Q: What does OFR2 give for In3S in R-3m (same cell size and shape as In3Se)?
A: The calculated VBM–CBM gap is 0.00 eV.

Task: estimate the optB88-vdW result for Ta4CoP in I422.
Answer: calculated VBM–CBM gap 0.00 eV

Task: estimate the AM05 result for Ti2PtNiGe2 in R3m (-2% uniaxial strain along [0001]).
Answer: calculated VBM–CBM gap 0.82 eV

Q: What does HISS give for Hf2ZrGa3 in Cmmm ((001) biaxial strain, ε = +1.5%)?
A: The calculated VBM–CBM gap is 0.00 eV.